{"formula": "LaF3", "sg": "P63/mmc", "case": "-2% uniaxial strain along [0001]", "xc": "PBEsol", "mean transverse strain ε_trans [%]": 0.410}
{"formula": "tetragonal NbNaCs₂OF₅", "sg": "I4mm, #107", "case": "+0.5% [110] uniaxial strain", "xc": "r²SCAN", "mean transverse strain ε_trans [%]": -0.147}
{"formula": "rhombohedral Gd₂C", "sg": "R3̄m, #166", "case": "-2% [0001] uniaxial strain", "xc": "PBEsol", "mean transverse strain ε_trans [%]": 0.245}
{"formula": "rhombohedral ZrPbO₃", "sg": "R3̄, #148", "case": "+0.5% [0001] uniaxial strain", "xc": "r²SCAN", "mean transverse strain ε_trans [%]": -0.044}
{"formula": "tetragonal GaIn₂Sc₄N₇", "sg": "I4mm, #107", "case": "+2.4% [001] uniaxial strain", "xc": "r²SCAN", "mean transverse strain ε_trans [%]": -0.630}
{"formula": "Pt3Ni4Ge4", "sg": "P3m1", "case": "+2.4% uniaxial strain along [0001]", "xc": "r²SCAN", "mean transverse strain ε_trans [%]": -0.751}
{"formula": "tetragonal FeRu₂V₅", "sg": "I4/mmm, #139", "case": "-2% [001] uniaxial strain", "xc": "r²SCAN", "mean transverse strain ε_trans [%]": 0.540}
{"formula": "rhombohedral In₂PtGeO₆", "sg": "R3, #146", "case": "+1.2% [0001] uniaxial strain", "xc": "r²SCAN", "mean transverse strain ε_trans [%]": -0.367}
{"formula": "tetragonal Zn₂Ru₄VNb", "sg": "P4/mmm, #123", "case": "+0.5% [110] uniaxial strain", "xc": "r²SCAN", "mean transverse strain ε_trans [%]": -0.147}
{"formula": "CrFe5Al2", "sg": "I4/mmm", "case": "-2.4% uniaxial strain along [001]", "xc": "PBEsol", "mean transverse strain ε_trans [%]": 0.866}
{"formula": "tetragonal SnC₉Si₂", "sg": "P4̄m2, #115", "case": "+2.4% [110] uniaxial strain", "xc": "r²SCAN", "mean transverse strain ε_trans [%]": -0.493}
{"formula": "tetragonal Cd₃BeS₄", "sg": "I4̄2m, #121", "case": "-1% [110] uniaxial strain", "xc": "HSE06", "mean transverse strain ε_trans [%]": 0.327}